Computed values

With DFT-HSE06, we obtain for Au substituting for Si in zincblende carborundum (most stable geometry for each charge state) (remark: the spin is unsure; not checked against measurements) a thermodynamic transition level ε(+1/0) relative to the valence band maximum at a hydrostatic volumetric strain of -1.5% of 0.581 eV, a thermodynamic transition level ε(+1/0) relative to the valence band maximum at a hydrostatic volumetric strain of +1.5% of 0.552 eV, a charge transition level ε(+1/0) relative to the VBM at -2% biaxial strain in the (001) plane, most favorable defect orientation of 0.583 eV, a charge transition level ε(+1/0) relative to the VBM at +2% biaxial strain in the (001) plane, most favorable defect orientation of 0.526 eV, a (+1/0) charge transition level above the VBM at -1% strain under uniaxial stress along [110], most favorable defect orientation of 0.557 eV and a (+1/0) charge transition level above the VBM at +1% strain under uniaxial stress along [110], most favorable defect orientation of 0.552 eV.

With DFT-HSE06, we obtain for the Y–C complex (Y_Hf–C_O) in monoclinic hafnium(IV) oxide (most stable geometry for each charge state) (remark: the supercell may bias an open shell's anisotropy; not checked against measurements) a thermodynamic transition level ε(+3/+2) relative to the valence band maximum at a hydrostatic volumetric strain of -1.5% of 2.568 eV, a thermodynamic transition level ε(+3/+2) relative to the valence band maximum at a hydrostatic volumetric strain of +1.5% of 2.712 eV, a CTL (+3/+2) referenced to the valence band edge, +2% in-plane biaxial strain on (001) of 2.766 eV, a thermodynamic transition level ε(+3/+2) relative to the valence band maximum, uniaxial stress along [100] giving -1% strain of 2.651 eV and a thermodynamic transition level ε(+3/+2) relative to the valence band maximum, uniaxial stress along [100] giving +1% strain of 2.613 eV.

Calculations on the Ti–B complex (Ti_Mg–B_Mg) in magnesium monoxide (most stable geometry for each charge state) with DFT-HSE06 (remark: the supercell may bias an open shell's anisotropy; not checked against measurements) yield a thermodynamic transition level ε(+3/+2) relative to the valence band maximum at a hydrostatic volumetric strain of -1.5% of 3.017 eV, a thermodynamic transition level ε(+3/+2) relative to the valence band maximum at a hydrostatic volumetric strain of +1.5% of 3.045 eV, a charge transition level ε(+3/+2) relative to the VBM at -2% biaxial strain in the (001) plane, most favorable defect orientation of 2.976 eV, a charge transition level ε(+3/+2) relative to the VBM at +2% biaxial strain in the (001) plane, most favorable defect orientation of 3.013 eV, a (+3/+2) charge transition level above the VBM at -1% strain under uniaxial stress along [110], most favorable defect orientation of 3.003 eV and a (+3/+2) charge transition level above the VBM at +1% strain under uniaxial stress along [110], most favorable defect orientation of 2.981 eV.

Calculations on the Nb–N complex (Nb_Zr–N_O) in m-zirconium(IV) oxide (most stable geometry for each charge state) with DFT-HSE06 (remark: the supercell may bias an open shell's anisotropy; its two charges lie on unlike sites or axes; not checked against measurements) yield a thermodynamic transition level ε(0/-1) relative to the valence band maximum at a hydrostatic volumetric strain of -1.5% of 4.356 eV, a thermodynamic transition level ε(0/-1) relative to the valence band maximum at a hydrostatic volumetric strain of +1.5% of 4.252 eV, a CTL (0/-1) referenced to the valence band edge, -2% in-plane biaxial strain on (001) of 4.510 eV, a CTL (0/-1) referenced to the valence band edge, +2% in-plane biaxial strain on (001) of 4.142 eV, a thermodynamic transition level ε(0/-1) relative to the valence band maximum, uniaxial stress along [100] giving -1% strain of 4.342 eV and a thermodynamic transition level ε(0/-1) relative to the valence band maximum, uniaxial stress along [100] giving +1% strain of 4.245 eV.

With DFT-HSE06, we obtain for Zn on In's site next to interstitial F in bixbyite In2O3 in Ia-3 (in its lowest form at each charge) (remark: the pair may not be bound; the supercell may bias an open shell's anisotropy; not checked against measurements) a thermodynamic transition level ε(-1/-2) relative to the valence band maximum at a hydrostatic volumetric strain of -1.5% of 1.697 eV, a thermodynamic transition level ε(-1/-2) relative to the valence band maximum at a hydrostatic volumetric strain of +1.5% of 1.692 eV, a charge transition level ε(-1/-2) relative to the VBM at -2% biaxial strain in the (001) plane, most favorable defect orientation of 1.718 eV, a charge transition level ε(-1/-2) relative to the VBM at +2% biaxial strain in the (001) plane, most favorable defect orientation of 1.691 eV, a (-1/-2) charge transition level above the VBM at -1% strain under uniaxial stress along [110], most favorable defect orientation of 1.706 eV and a (-1/-2) charge transition level above the VBM at +1% strain under uniaxial stress along [110], most favorable defect orientation of 1.722 eV.

Calculations on the O–Y complex (O_i–Y_Al) in sapphire (aluminum(III) oxide) (most stable geometry for each charge state) with DFT-HSE06 (remark: the supercell may bias an open shell's anisotropy; not checked against measurements) yield a thermodynamic transition level ε(+2/+1) relative to the valence band maximum at a hydrostatic volumetric strain of -1.5% of 0.169 eV, a thermodynamic transition level ε(+2/+1) relative to the valence band maximum at a hydrostatic volumetric strain of +1.5% of 0.290 eV, a CTL (+2/+1) referenced to the valence band edge, -2% in-plane biaxial strain on (001) of 0.041 eV, a CTL (+2/+1) referenced to the valence band edge, +2% in-plane biaxial strain on (001) of 0.237 eV, a (+2/+1) charge transition level above the VBM at -1% strain under uniaxial stress along [100], most favorable defect orientation of 0.189 eV and a (+2/+1) charge transition level above the VBM at +1% strain under uniaxial stress along [100], most favorable defect orientation of 0.254 eV.

With DFT-HSE06, we obtain for the Zn–Fe complex (Zn_Ga–Fe_Ga) in beta-gallium sesquioxide in No. 12 (most stable geometry for each charge state) (remark: the spin is unsure; the supercell may bias an open shell's anisotropy; not checked against measurements) a thermodynamic transition level ε(+1/0) relative to the valence band maximum at a hydrostatic volumetric strain of -1.5% of 0.692 eV, a thermodynamic transition level ε(+1/0) relative to the valence band maximum at a hydrostatic volumetric strain of +1.5% of 0.614 eV, a CTL (+1/0) referenced to the valence band edge, -2% in-plane biaxial strain on (001) of 0.753 eV, a CTL (+1/0) referenced to the valence band edge, +2% in-plane biaxial strain on (001) of 0.464 eV, a thermodynamic transition level ε(+1/0) relative to the valence band maximum, uniaxial stress along [100] giving -1% strain of 0.674 eV and a thermodynamic transition level ε(+1/0) relative to the valence band maximum, uniaxial stress along [100] giving +1% strain of 0.617 eV.

With DFT-HSE06, we obtain for the Zr–Sc complex (Zr_Al–Sc_Al) in aluminium nitride (most stable geometry for each charge state) (remark: its two charges lie on unlike sites or axes; not checked against measurements) a thermodynamic transition level ε(+1/0) relative to the valence band maximum at a hydrostatic volumetric strain of -1.5% of 4.374 eV, a thermodynamic transition level ε(+1/0) relative to the valence band maximum at a hydrostatic volumetric strain of +1.5% of 4.297 eV, a CTL (+1/0) referenced to the valence band edge, -2% in-plane biaxial strain on (001) of 4.419 eV, a CTL (+1/0) referenced to the valence band edge, +2% in-plane biaxial strain on (001) of 4.213 eV, a (+1/0) charge transition level above the VBM at -1% strain under uniaxial stress along [100], most favorable defect orientation of 4.336 eV and a (+1/0) charge transition level above the VBM at +1% strain under uniaxial stress along [100], most favorable defect orientation of 4.300 eV.